According to r2SCAN+rVV10, Ge2H6 adsorbed on hydroxylated α-Al2O3(0001), with 15.3 bridging OH per nm² (coverage 0.73 per nm², intact) has a surface distortion energy of 0.00 eV, an adsorbate distortion energy of 0.03 eV, a ΔE<sub>int</sub> of the deformed adsorbate and slab of -0.43 eV and a change in nonlocal dispersion energy on adsorption of -0.25 eV.
At the r2SCAN+rVV10 level, NH<sub>3</sub> on OCH<sub>3</sub>-functionalized α-cristobalite SiO<sub>2</sub>(101) (4.9 OCH<sub>3</sub> per nm²) (molecular adsorbate, areal density 0.61 nm⁻²) (remark: distant slab atoms move, so it may depend on the cell's size; at best metastable, as a reacted form is lower in r2SCAN+rVV10) shows a surface distortion energy of 0.08 eV, an adsorbate distortion energy of 0.00 eV, a ΔE<sub>int</sub> of the deformed adsorbate and slab of -0.37 eV, a change in nonlocal dispersion energy on adsorption of -0.12 eV, a change in vibrational zero-point energy (ZPE) due to adsorption of 0.06 eV and a highest-frequency harmonic mode of the adsorbate of 3571 1/cm.
According to r2SCAN+rVV10, SiCl<sub>2</sub> on H-covered Ru(0001) (θ_H = 1 ML, fcc hollows) (molecular adsorbate, areal density 0.99 nm⁻²) (remark: a lower site may have been missed; a bond of the surface opens) has a surface distortion energy of 1.01 eV, an adsorbate distortion energy of 0.00 eV, a ΔE<sub>int</sub> of the deformed adsorbate and slab of -3.47 eV, a change in nonlocal dispersion energy on adsorption of -0.39 eV, a change in vibrational zero-point energy (ZPE) due to adsorption of 0.06 eV and a highest-frequency harmonic mode of the adsorbate of 538 1/cm.
At the r2SCAN+rVV10 level, AlMe3 adsorbed on β-Si3N4(0001) with 6.0 OH and 6.0 NH per nm² (molecular adsorbate, areal density 0.67 nm⁻²) (remark: the surface is metastable, as it has a lower form) shows a surface distortion energy of 0.32 eV, an adsorbate distortion energy of 0.25 eV, a ΔE<sub>int</sub> of the deformed adsorbate and slab of -1.75 eV and a change in nonlocal dispersion energy on adsorption of -0.33 eV.
At the r2SCAN+rVV10 level, CH<sub>4</sub>/Si(111):H, with each top-layer Si bonded to a single H (molecular adsorbate, areal density 0.87 nm⁻²) shows a surface distortion energy of 0.00 eV, an adsorbate distortion energy of 0.00 eV, a ΔE<sub>int</sub> of the deformed adsorbate and slab of -0.08 eV, a change in nonlocal dispersion energy on adsorption of -0.07 eV, a change in vibrational zero-point energy (ZPE) due to adsorption of 0.02 eV and a highest-frequency harmonic mode of the adsorbate of 3145 1/cm.
At the r2SCAN+rVV10 level, SiMe3Cl adsorbed on amorphous HfO2 with 6.7 F per nm² (coverage 0.84 per nm², intact) (remark: one small patch, and a learned potential made the glass; the surface is metastable, as it has a lower form) shows a surface distortion energy of 0.12 eV, an adsorbate distortion energy of 0.05 eV, a ΔE<sub>int</sub> of the deformed adsorbate and slab of -1.14 eV and a change in nonlocal dispersion energy on adsorption of -0.43 eV.
At the r2SCAN+rVV10 level, AlMeCl2 adsorbed on bare Ge(100), with buckled dimers (p(2×2)) (molecular adsorbate, areal density 0.78 nm⁻²) shows a surface distortion energy of 0.45 eV, an adsorbate distortion energy of 1.11 eV, a ΔE<sub>int</sub> of the deformed adsorbate and slab of -3.25 eV and a change in nonlocal dispersion energy on adsorption of -0.31 eV.
At the r2SCAN+rVV10 level, Si<sub>2</sub>H<sub>6</sub>/(2×1)-O/Mo(110) with half a monolayer of threefold-site O (molecular adsorbate, areal density 0.89 nm⁻²) (remark: partly dissociated, with a bond stretched by over 18%) shows a surface distortion energy of 0.68 eV, an adsorbate distortion energy of 2.80 eV, a ΔE<sub>int</sub> of the deformed adsorbate and slab of -5.34 eV and a change in nonlocal dispersion energy on adsorption of -0.54 eV.